Simulation summary

Q: What does r2SCAN meta-GGA give for TaAl3 [I4/mmm] (D022 structure, in shear on (001) along [010], other stresses relaxed)?
A: The shear modulus (at small strain) is 118 GPa.

Q: What does DFT (PBEsol) give for a substitutional Cr impurity (CrFe) in bcc Fe?
A: The local moment on the solute is -1.1 μB and the change in the total moment from the defect is -2.6 μB.